Computed values

Q: What does r2SCAN+rVV10 give for BaBr8CeK2 [Pmmm]?
A: The calculated least direct gap is 0.34 eV.